First-principles data

clean (2 × 1) Si(001) surface, band of the O-H stretch of OH bonded to Ge (one mode per cell) at the reacting site after the step H2O(g) → OH* + H* (at neighbouring atoms of two dimers in one row (bare Ge and bare Ge)), in-plane cell area of 2.4 nm²
functional: rev-vdW-DF2
remark: the product may have lower forms
bond length averaged over the stretching bonds: 0.975 angstrom

SiO2(101) (α-cristobalite, 4.9 single silanols/nm²), band of the O-H stretch of weakly hydrogen-bonded OH bonded to Hf and Si (one mode per cell) at the reacting site after the step Ga-O-H* + HfCl4 → Ga-O-HfCl3* + HCl (earlier: GaMe3 binds at O-H and loses Me as CH4, then H2O replaces the grafted group's Me with OH, releasing CH4 (twice)), in-plane cell area of 1.6 nm²
functional: PBEsol
remark: another conformer than in r2SCAN+rVV10; the product may have lower forms
bond length averaged over the stretching bonds: 0.992 angstrom

amorphous HfO2 slab bearing 6.7 OH per square nanometer of surface, band of the O-H stretch of weakly hydrogen-bonded OH bonded to two Hf (the lower in wavenumber of 2 such; one mode per cell) at the reacting site before the step O-H* + O-HfCl3* → (O)2HfCl2* + HCl (earlier: HfCl4 binds at O-H and loses Cl as HCl), in-plane cell area of 1.2 nm²
functional: rev-vdW-DF2
remark: one small patch, and a learned potential made the glass
bond length averaged over the stretching bonds: 0.979 angstrom

(0001)-oriented β-Si3N4 with 6.0 NH2 and 6.0 NH surface species per nm², band of the Si-N stretch of NH bonded to Hf and Si (one mode per cell) at the reacting site before the step N-Hf(NH2)(NEtMe)2* + NH3 → N-Hf(NH2)2(NEtMe)* + HNEtMe (earlier: Hf(NEtMe)4 binds at N-H and loses NEtMe as HNEtMe, then NH3 replaces the grafted group's NEtMe with NH2, releasing HNEtMe), in-plane cell area of 1.5 nm²
functional: rev-vdW-DF2
bond length averaged over the stretching bonds: 1.716 angstrom

bare molybdenum (110) substrate, band of the symmetric N-H stretch of NH2 bonded to Mo and N (one mode per cell) at the reacting site after the step N2H4 → NHNH2* + H* (N2H4 dissociates at a bond to H), in-plane cell area of 1.1 nm²
functional: PBEsol
remark: the product may have lower forms
bond length averaged over the stretching bonds: 1.031 angstrom